Computed values

In2S2Se(100) (No. 5), 9.9 Å thick layer / r2SCAN+D3(BJ) / E_vac − E_VBM 6.20 eV